Computed values

Q: What does mTASK give for NbTaAu₂Ag₄Se₇S (No. 6)?
A: The hole mass (harmonic mean over directions) is 0.626 m_e.